With r2SCAN+DMFT at 600 K with a fixed double counting, paramagnetic, we obtain for FeNiSi (Pnma) (double counting: fixed, bands: r2scan, kelvin: 600) a paramagnet's gap by DMFT of 0.0 eV, a paramagnet's largest lasting local moment along one axis by DMFT of 0.40 μB and a largest instantaneous local moment along one axis by DMFT of 1.68 μB.
Calculations on β-MnB (double counting: fixed, bands: r2scan, kelvin: 600) with r2SCAN+DMFT at 600 K with a fixed double counting, paramagnetic yield a paramagnet's gap by DMFT of 0.0 eV. Experimentally, MnB (Pnma) has a band gap of 0 eV (a metal, no gap).
With r2SCAN+DMFT at 600 K, paramagnetic, we obtain for Sr2GaCrPO3 (P4/nmm) (double counting: following, bands: r2scan, kelvin: 600) a paramagnet's gap by DMFT of 0.0 eV, a lasting local moment by DMFT of 1.53 μB and an instantaneous local moment by DMFT of 2.45 μB.
With PBEsol+DMFT at 600 K with a fixed double counting, paramagnetic, we obtain for Ti4Mn2C (Fd-3m, No. 227) (double counting: fixed, bands: pbesol, kelvin: 600) a paramagnet's gap by DMFT of 0.0 eV, a mass enhancement by DMFT of 1.68, an electronic heat capacity coefficient γ by DMFT, per formula unit of 32.5 mJ/(mol K²), a paramagnet's largest lasting local moment along one axis by DMFT of 1.08 μB and a largest instantaneous local moment along one axis by DMFT of 2.36 μB.
With PBEsol+DMFT at 600 K with a fixed double counting, paramagnetic, we obtain for HfRu3 (Pm-3m, No. 221) (double counting: fixed, bands: pbesol, kelvin: 600) a paramagnet's gap by DMFT of 0.0 eV, a mass enhancement by DMFT of 1.20, an electronic heat capacity coefficient γ by DMFT, per formula unit of 11.9 mJ/(mol K²), a paramagnet's largest lasting local moment along one axis by DMFT of 0.18 μB and a largest instantaneous local moment along one axis by DMFT of 1.54 μB.
Calculations on Mn5GeB2 (I4/mcm) (double counting: fixed, bands: r2scan, kelvin: 600) with r2SCAN+DMFT at 600 K with a fixed double counting, paramagnetic yield a paramagnet's gap by DMFT of 0.0 eV, a lasting local moment by DMFT of 1.53 μB and an instantaneous local moment by DMFT of 2.36 μB.
With r2SCAN+DMFT at 600 K with a fixed double counting, paramagnetic, we obtain for Ni5Pt2 (C2/m, No. 12) a paramagnet's gap by DMFT of 0.0 eV.
With r2SCAN+DMFT at 600 K with a fixed double counting, paramagnetic, we obtain for Li4Co4RuSi (P2/m, No. 10) (double counting: fixed, bands: r2scan, kelvin: 600) a paramagnet's gap by DMFT of 0.0 eV, a paramagnet's largest lasting local moment along one axis by DMFT of 0.62 μB and a largest instantaneous local moment along one axis by DMFT of 1.45 μB.
Calculations on TcO3 (Pm-3m, No. 221) (double counting: following, bands: r2scan, kelvin: 600) with r2SCAN+DMFT at 600 K, paramagnetic yield a paramagnet's gap by DMFT of 0.0 eV and a mass enhancement by DMFT of 1.11.
With r2SCAN+DMFT at 600 K with a fixed double counting, paramagnetic, we obtain for TiMn2N (I4/mmm) (double counting: fixed, bands: r2scan, kelvin: 600) a paramagnet's gap by DMFT of 0.0 eV, a paramagnet's largest lasting local moment along one axis by DMFT of 3.44 μB and a largest instantaneous local moment along one axis by DMFT of 3.64 μB.
Calculations on CoSn2 (I4/mcm, No. 140) (double counting: fixed, bands: pbesol, kelvin: 600) with PBEsol+DMFT at 600 K with a fixed double counting, paramagnetic yield a paramagnet's gap by DMFT of 0.0 eV, a mass enhancement by DMFT of 1.38, an electronic heat capacity coefficient γ by DMFT, per formula unit of 5.1 mJ/(mol K²), a paramagnet's largest lasting local moment along one axis by DMFT of 0.18 μB and a largest instantaneous local moment along one axis by DMFT of 1.40 μB.
Calculations on MnAl5 (P-62m, No. 189) with PBEsol+DMFT at 600 K with a fixed double counting, paramagnetic yield a paramagnet's gap by DMFT of 0.0 eV, a mass enhancement by DMFT of 1.47, an electronic heat capacity coefficient γ by DMFT, per formula unit of 9.0 mJ/(mol K²), a largest instantaneous local moment along one axis by DMFT of 2.14 μB and a paramagnet's largest lasting local moment along one axis by DMFT of 0.57 μB.